DFT results

PBE+D3(BJ) predicts that a $\mathrm{Sb_{Mo}}$ center (site 2 of 2) in NbWMo$_{2}$S$_{8}$ (space group P3m1, trigonal) (1 of 6 replaced) has a substitutional energy of 4.88 eV.
PBE+D3(BJ) predicts that a $\mathrm{As_{Te}}$ center in moncheite (PtTe$_{2}$) (1 of 18 replaced) has a substitutional energy of 0.24 eV.
r²SCAN gives a $\mathrm{F_{O}}$ center (3-fold site) in ZrGeO$_{4}$ (space group F222, orthorhombic) (biaxially strained by +1.5% in the ordered crystal's own (110) plane, 1 out of 20) (remark: doubtful: it includes the strain energy of another functional's geometry) a substitutional energy of 0.59 eV.
SevenNet-l3i5 (machine-learned potential) predicts that a $\mathrm{Ni_{Li}}$ center in KLiTe (space group P4/nmm, tetragonal) ((001)-oriented, in-plane biaxial strain of +1.5%, 1 of 8 sites doped) has a substitutional energy of 2.22 eV.
WC gives a $\mathrm{I_{Br}}$ center in PbFBr (space group P4/nmm, tetragonal) (1 of 8 replaced) (remark: doubtful: it includes the strain energy of another functional's geometry) a substitutional energy of 0.55 eV.
PBE+D3 predicts that a $\mathrm{N_{C}}$ center in a sheet of C (1 of 32 replaced) (remark: doubtful: it includes the strain energy of another functional's geometry) has a substitutional energy of 0.91 eV.
GGA-PBE gives a $\mathrm{Ti_{Zr}}$ center in C16 Zr$_{2}$Ni (space group I4/mcm, tetragonal) (1 of 16 replaced) a substitutional energy of 0.24 eV.
r²SCAN+D3(BJ)-ATM predicts that a $\mathrm{C_{N}}$ center (site 1 of 5) in YSc$_{2}$In$_{2}$N$_{5}$ (space group Imm2, orthorhombic) (1 of 15 replaced) (remark: doubtful: it includes the strain energy of another functional's geometry) has a substitutional energy of 3.80 eV.
PBE+D3(BJ) gives a $\mathrm{Cl_{Se}}$ center in NbSSe (space group P$\bar{6}$m2, hexagonal) (1 of 8 replaced) a substitutional energy of -1.07 eV.
PBE+D3(BJ) gives a $\mathrm{Al_{Si}}$ center in SiC (space group R3m, rhombohedral) ((111)-oriented, in-plane biaxial strain of -1%, 1 of 16 sites doped) (remark: doubtful: it includes the strain energy of another functional's geometry) a substitutional energy of 1.78 eV.
SCAN predicts that a $\mathrm{Se_{Br}}$ center (13-fold site) in phosgenite-type Pb$_{2}$CO$_{3}$Br$_{2}$ (1 of 8 replaced) (remark: doubtful: it includes the strain energy of another functional's geometry) has a substitutional energy of 2.55 eV.
MACE-MPA-0 (machine-learned potential) predicts that Cd substituting for Mg in CaMgNi4 (space group F-43m) (1 in 4) has a substitutional energy of 0.29 eV.